Computed values

| formula | space group | theory | result | observed |
|---|---|---|---|---|
| CeNBr | #129 | r2SCAN+rVV10 | calculated density 6.30 g/cm³; E_compound − E_competing phases -98 meV atom⁻¹; cohesive energy 5.53 eV per atom | - |
| NiK2P2 | #63 | DFT-r2SCAN | calculated density 2.71 g/cm³; E_compound − E_competing phases -35 meV atom⁻¹; cohesive energy 3.21 eV per atom | - |
| SiP3 | Im-3 | DFT-r2SCAN | calculated density 2.98 g/cm³; cohesive energy 3.59 eV per atom; DOS at E_F 0.296 per eV per atom | - |
| YTl2LiCl6 | #225 | DFT-r2SCAN | calculated density 4.41 g/cm³; cohesive energy 3.73 eV per atom | YTl2LiCl6 (phase not stated): density = 4.58 g/cm³ (single crystal, 1% Ce-doped) |